Computed values

Q: What does r2SCAN+rVV10 give for initially bare amorphous InGaZnO4, after adsorbing 3.4 HBr per nm² (1.16 nm² cell) (remark: a rebuilt layer, which a real surface needn't reach; from a provisional projection; one patch of a glass that a learned potential made)?
A: The mean ICOHP of the intact back bonds to O before the modification (surface Ga bonded to 1 Br of the added atoms) is -6.17 eV and the mean ICOHP of the intact back bonds to O after the modification (surface Ga bonded to 1 Br of the added atoms) is -5.91 eV.

Q: What does HSE06 on r2SCAN+rVV10 geometries give for gadolinium-doped tetragonal HfO2 (space group P42/nmc) with Gd on 6.25% of its cation sites and compensating vacancies on 1.56% of its O sites (epitaxially strained to the (001) plane of the polar phase at 0% biaxial strain, in its own lowest-energy orientation, single Hf30Gd2O63 SQS) (remark: not checked against measurements; the tetragonal cell is distorted, and is tetragonal only on average; 4f levels left out)?
A: The calculated band gap (counting any defect levels) is 5.97 eV.